{"formula": "AlAgGeSe4", "sg": "#82", "xc": "r²SCAN", "shear modulus G [GPa]": 19, "Young modulus [GPa]": 47}